crystal & symmetry & system & method & remark & result \\
\hline
MgNb2Ir3 & P4/mmm & (110) surface, 8.2 Å film & r2SCAN & - & surface energy 2.4 J/m2 \\
scheelite-type CaMoO4 & #88 & Lu-for-Ca substitution (Lu_{Ca}), 1 in 8 & r2SCAN & - & net spin moment of the cell 1 μB; largest spin moment on one atom 0.228 μB \\
Ir4CuAl2Ga & Fmm2 & - & HISS & - & calculated band gap 0.0 eV \\
GeSi13 & #1 & neutral antisite Ge on the Si sublattice (Ge_{Si}) (site 4 of 7), 42-atom cell, Ge-rich & vdW-DF3-opt1 & doubtful: it includes the strain energy of another functional's geometry & defect formation energy 0.0 eV \\
CoNi2Zn intermetallic & #123 & (110) surface, 5.3 Å film & r2SCAN & - & mean distance to the nearest neighbour 2.436 Å; distance between the film's outermost nuclei 3.924 Å; shortest distance between two atoms 2.408 Å \\
ordered Sn1.5Si2.5Ge3C & #1 & neutral H at an interstitial site (H_{i}), 32-atom cell, from the pure elements & PBEsol & - & defect formation energy -1.0 eV \\
manganese copper selenide Mn3Cu3Se8 & #166 & - & PBEsol & - & lattice constant a 7.062 Å; lattice constant c 18.00 Å \\
BaPtSn3 intermetallic & #42 & - & rev-vdW-DF2 & - & density of states within about 0.4 eV of the Fermi level 0.376 states/eV per atom \\